First-principles data

B3LYP-D4/C-PCM gives the initial intermediate in aqueous-phase Ti–O bond breaking by HF2⁻ in the Ti(OH)3–OTi(OH)3 cluster model of TiO2 (1 further explicit water, etchant at 1 mol/L, a path on which the metal first binds the new group; at this point: with the bond whole and a new group other than water on the metal) a titanium–oxygen separation along the bond to the leaving group of 1.807 Å, an interatomic distance between Ti and F in the new bond of 1.818 Å and an entering group–reaction centre–leaving group bond angle of 112 °.
B3LYP-D4/C-PCM predicts that the transition state in the aqueous cleavage of the Ti-O bond of TiF3-OSi(OH)3 (a cluster model of a silicate of Ti) by acid hydrolysis with H3O⁺ (3 further explicit waters, etchant at 1 mol/L, hydrolysis; at this point: Ti-O breaks) has a titanium–oxygen separation along the bond to the leaving group of 3.015 Å and an imaginary frequency magnitude of 65 cm^-1.
ωB97X-D3(BJ) predicts that the reaction of Ti(OH)3F with H2O to form Ti(OH)4 and HF in the gas phase has a length of the new titanium–oxygen bond in the first reaction product of 1.80 Å, a MBO(Ti–O) for the new bond in the first product of 1.05, a partial atomic charge (Hirshfeld) on Ti in product 1 of 0.70 e, a distance between the newly bonded H and F atoms in the second product of 0.93 Å and a Mayer bond order of the new H-F bond in the second product of 0.97.